Formula, Case, Functional, Remark, XPS chemical shift ΔE_b of the In 3d level relative to its mean in the defect-free film [eV]
melt-quenched amorphous InGaZnO₄ (quench rate 3 K/ps), "In atom (with a share of the trapped electrons; neighbours O at 2.27, 2.30, 2.35, 2.44 and 2.51 Å; H at 2.03 Å; nearest metal Ga at 2.73 Å; 1.74 Å from the defect) at an O vacancy holding one H (charge -1; as H on metal; the missing O was bonded to 2 In and 1 Ga; nearest metals Ga at 1.7 Å, In at 1.8 Å, In at 2.2 Å, Ga at 3.3 Å and Zn at 3.5 Å)", HSE06 ΔSCF on r2SCAN geometries, "not checked against measurements; a learned potential made the glass; it may ionize in a larger cell; metals trap two of the electrons, and in HSE06 such forms are almost never as stable as charge +1; without the cell's charged background, about 0.2 eV higher per unit of positive charge", -0.25